Calculated properties

| crystal | symmetry | case | functional | remark | result |
|---|---|---|---|---|---|
| Zn/Zr co-substituted wurtzite AlN with cation-site fractions of 16.7% Zn and 16.7% Zr | - | (0001) film at -3% biaxial strain, one quasi-random Al32Zn8Zr8N48 cell | PBEsol | the same calculation in r2SCAN+rVV10 missed its lab check | optical permittivity perpendicular to c 5.78; optical permittivity along c 6.03 |
| P42/nmc tetragonal Hf₀.₅Zr₀.₅O₂, Y on 12.5% of cation sites, compensating O vacancies on 3.12% of O sites | - | stress-free, one quasi-random Hf14Zr14Y4O62 cell | LDA | the same calculation in r2SCAN+rVV10 missed its lab check | energy relative to the polar Pca21 phase -33.1 meV per formula unit |
| amorphous Al₂O₃ with 7.2 OH/nm² | - | reaction C4H11O3Si* + H* → C4H10 + H2O3Si* at a full inhibitor layer of butyltrihydroxysilane (bound by Si(nBu)(OH)3 + OH* → SiC4H11O3* + H2O; 3.6 per nm²), 1.11 nm² cell | transition-state theory on rev-vdW-DF2//r²SCAN+rVV10 | r2SCAN+rVV10 missed its lab check on layers' densities and losses; a higher saddle may lie on the way; one patch of a glass that a learned potential made; the slab has a lower form | log10 of the net rate per site in s⁻¹, ignoring competing reactions (150 °C) -8.5; log10 of the net rate per site in s⁻¹, ignoring competing reactions (250 °C) -4.4; log10 of the net rate per site in s⁻¹, ignoring competing reactions (350 °C) -1.7; log10 of the net rate per site in s⁻¹, ignoring competing reactions (450 °C) 0.3 |
| 180° domain wall on the (110) plane of Pca2_1 HfO₂ | - | with the tetragonal pattern reversed and the polar layers shifted by half a cell | PBEsol | not checked against measurements | wall energy 740.5 mJ/m²; barrier for the whole wall to move one step (with oxygen staying in its cation tetrahedron) 132.2 mJ/m²; change in polarization across the wall (with oxygen staying in its cation tetrahedron) 108.7 μC/cm² |
| amorphous SiO₂ with 4.1 OH/nm² | - | reaction [C2H3O2]* + WF6 → F* + [C2H3O2]WF5 at a full inhibitor layer of acetic acid (bound by AcOH + OH* → C2H3O2* + H2O; 3.4 per nm²), 1.45 nm² cell | HSE06-D3(BJ)//r²SCAN+rVV10 | not checked against measurements; an unconfirmed saddle; one patch of a glass that a learned potential made; the slab has a lower form | transition-state energy (relative to the separated reactants) 1.16 eV; activation barrier (from the adsorbed state) 1.62 eV |
| InGaZnO₄ | P2/m | missing indium atom (v_In), Ga and Zn ordered in rows, charge -2, spin 1/2, on the In site with 6 O at a mean 2.19 Å, about Cs symmetry, nucleus: In with 6 O at 2.13 to 2.23 Å, 5.07 Å from the atom with the most spin, mean of 2 alike | HSE06 | the sign means little, as η is near 1 | quadrupole coupling eQVzz/h of ¹¹⁵In 153 MHz; field-gradient asymmetry η 0.97 |
| Si(100)-(2×1) surface made up of H–Si–Si–OH dimers with all OH groups on one side of the row | - | band of the rock of CH3 bonded to C (mixed with the rock of CH3 bonded to N; C-C stretch of CH3 bonded to C; the highest in wavenumber of 3 such; 4 modes per cell) at the reacting site after the step O-H* + Hf(NEtMe)4 → O-Hf(NEtMe)3* + HNEtMe, 1.2 nm² cell | PBEsol | not checked against measurements; the product may have lower forms | infrared intensity (per cell, field normal to the surface) 1.4 km/mol |
| aqueous [Co(C2H3N)(H2O)5]²⁺ | - | octahedral, quartet, ligand bound by 1 N; ligand, in any protonation state: acetonitrile | ωB97M-V/SMD//B3LYP-D4 with no outer waters | - | HOMO energy -10.644 eV; LUMO energy (may be a diffuse state) 0.370 eV; continuum solvation energy -816.8 kJ/mol; dipole moment (about the center of mass) 3.57 D |